Computed values

Formula	Symmetry	Functional	V/N [Å³ per atom]
Co3Cu2	Immm	EAM (force field)	11.4